Task: estimate the r2SCAN+D3(BJ) result for a sheet of B1 Bi1 Ca1 S4 (C2/m) (number of layers: 1).
Answer: electron band mass 0.39 m_0

Q: What does HISS give for Fe1 Hf4(100) surface (I4/m) (slab thickness = 11.5 Å)?
A: The calculated band gap is 0.00 eV.

Task: estimate the r2SCAN+rVV10 result for a neutral Sc vacancy (6-fold site) in MgSc4C2S (P-6m2) (32-atom cell).
Answer: electronic DOS in a window of about ±0.4 eV centered on the Fermi energy 0.335 states/eV per atom

Q: What does PET-OMAD-S+D3(BJ) (machine-learned potential) give for W2S3Te (C2/m) (remark: without LO-TO splitting)?
A: The highest Γ-point phonon frequency is 427 cm^-1.

Q: What does r2SCAN meta-GGA give for neutral aluminum on the gallium site (next to 4 N) in Al1 Ga5 N4 P2 (R3) (simulation box of 24 atoms)?
A: The mean outward relaxation of the nearest neighbours around the defect is -0.056 angstrom and the greatest distance moved by any host atom is 0.063 angstrom.

Task: estimate the HSE06 hybrid DFT result for N3 Sc1 Y2(11-20) surface (P-3m1) (slab thickness = 10.0 Å).
Answer: surface energy 2.30 J m-2

Q: What does r2SCAN+rVV10 give for Pt substituting for Se (site 1 of 2) in epsilon-InSe (P-6m2) (1 in 16)?
A: The lattice constant a is 4.015 angstrom, the unit-cell parameter c is 16.25 angstrom, the mean dopant–neighbour distance over the 3 closest atoms is 2.642 angstrom and the volume change per atom is -3.739 %.

Q: What does r2SCAN meta-GGA give for gallium at the tantalum position in hexagonal Ta2N (P-31m) (16.7% Ga doping)?
A: The electronic DOS in a window of about ±0.4 eV centered on the Fermi energy is 0.321 states/eV per atom.

Task: estimate the DFT (PBEsol) result for Cu4 Ni4 Zn1(001) surface (I4/mmm) (slab thickness = 5.3 Å).
Answer: vacuum work function 5.02 eV

Q: What does HSE06 hybrid DFT give for Mo8 Ta1(110) surface (I4/mmm) (slab thickness = 13.3 Å)?
A: The vacuum work function is 4.54 eV.

Q: What does optB88-vdW give for a neutral Sn vacancy (site 2 of 3) in AgIn6Au5Sn3 (P1) (30-atom cell)?
A: The electronic DOS in a window of about ±0.4 eV centered on the Fermi energy is 0.370 states/eV per atom.

Q: What does MS-PBEl give for Ba2 P1 Sb1 Sn1 (P2_1/m) (remark: doubtful: the gap is so narrow that the bands may be crossed or inverted)?
A: The calculated band gap is 0.12 eV.

Q: What does r2SCAN meta-GGA give for Ba1 Na1 Nb2 O6 (P4/mmm)?
A: The atomic volume is 13.1 A^3/atom.

Task: estimate the r2SCAN meta-GGA result for Mn13Fe3 (Amm2) (remark: doubtful).
Answer: lattice constant a 7.428 angstrom, b lattice parameter 7.584 angstrom and unit-cell parameter c 7.446 angstrom

Q: What does PET-MAD-S 1.6 (machine-learned potential) give for selenium at the antimony position in P3 Sb1 Sn2 Zn2 (C2) (1 out of 4)?
A: The ΔE_sub is -0.68 eV.

Q: What does DFT-LDA give for Ag1 Cu1 In1 Mg1(110) surface (F-43m) (slab thickness = 9.2 Å) (remark: doubtful: the cells may differ in a second way, such as a distortion that only some of them made, so their differences needn't come from the stated change)?
A: The vacuum work function is 4.38 eV.

Q: What does PBE0-1/3 give for Hg2 S1 Se2 Sn4 Te3 (Pm)?
A: The optical absorption threshold at 10 per micron is 2.263 eV, the reflectivity R(λ = 589 nm) is 43.90 %, the optical constant n at 589 nm is 4.925, the imaginary part of the refractive index at 589 nm is 0.082, the optical constant n at 193 nm is 1.187 and the imaginary part of the refractive index at 193 nm is 2.067.

Q: What does r2SCAN meta-GGA give for Ru (Fm-3m)?
A: The lattice constant a is 3.784 angstrom.

Task: estimate the r2SCAN meta-GGA result for Ni substituting for Au in MgYAuCu (F-43m) (1 in 8).
Answer: ΔE_sub 1.31 eV

Task: estimate the HSE06 hybrid DFT result for Cr2 V3(001) surface (I4/mmm) (slab thickness = 7.3 Å).
Answer: calculated band gap 0.00 eV

Task: estimate the HISS result for As1 S2 Sb2 (C2/m).
Answer: calculated widest gap in the density of states around EF 0.841 eV and calculated gap between the highest occupied and lowest unoccupied levels 0.841 eV

Task: estimate the SOGGA result for Sr2AsBr (I41/amd).
Answer: harmonic average of the effective mass of holes over crystal directions 0.464 m_0, arithmetic mean of the Voigt and Reuss shear moduli 21.37 GPa, E_VRH 52.61 GPa, C11 93.72 GPa, C12 11.86 GPa and C13 11.43 GPa

Q: What does HSE06 hybrid DFT give for a neutral vacant gallium site (site 3 of 4) in Ga9 Y1 Zr2 (P4/mmm) (24-atom simulation cell, with respect to the elemental phases) (remark: doubtful: it includes the strain energy of another functional's geometry)?
A: The defect formation enthalpy ΔHf is 0.75 eV.

Q: What does evGW0@r2SCAN give for boron at the carbon position in C2 O6 Ti1 (P2_1/c) (25% B doping) (remark: doubtful)?
A: The calculated widest gap in the density of states around EF is 3.144 eV.

Q: What does HSE06 hybrid DFT give for the (111) surface of SrTl3 (Pm-3m) (8.4 Å film)?
A: The electronic DOS in a window of about ±0.2 eV centered on the Fermi energy is 0.644 states/eV per atom.

Q: What does r2SCAN meta-GGA give for VMoSn3Te10 (Cm) (remark: doubtful: the cell and its end members may not have kept one structure)?
A: The mixing enthalpy with respect to C2/m V2Sn3Te10 and C2/m Mo2Sn3Te10 is -11.03 meV per atom.

Task: estimate the r2SCAN meta-GGA result for Cu1 Mg1 S4 Sn1 (Imma).
Answer: electronic DOS in a window of about ±0.4 eV centered on the Fermi energy 0.666 states/eV per atom

Q: What does HISS give for Ga1 Pd2 Y1 (Pnma)?
A: The electronic DOS in a window of about ±0.4 eV centered on the Fermi energy is 0.409 states/eV per atom.

Q: What does r2SCAN meta-GGA give for sodium at the tin position in tetragonal rutile SnO2 (12.5% Na doping)?
A: The lattice constant a is 4.795 angstrom, the unit-cell parameter c is 3.249 angstrom, the mean dopant–neighbour distance over the 6 closest atoms is 2.238 angstrom and the volume change per atom is 3.011 %.

Task: estimate the DFT (PBEsol) result for KSnBr3 (Cmcm).
Answer: atomic volume 32.9 A^3/atom

Task: estimate the r2SCAN meta-GGA result for Cd2 Hg3 S3 Se2 (Imm2) (remark: doubtful: the gap is so narrow that the bands may be inverted).
Answer: electron band mass 0.03 m_0

Task: estimate the r2SCAN meta-GGA result for a neutral Cd vacancy in Rb2Cd2OSe2 (C2/m) (28-atom cell, from the pure elements).
Answer: defect formation enthalpy ΔHf 3.85 eV